Simulation summary

1. zircon ErVO4: SCAN (remark: 4f levels left out) theoretical band gap 3.3 eV
2. Bi1 O12 Pb3 V3 (Cc, no. 9), on the r2SCAN structure: HISS theoretical band gap 4.2 eV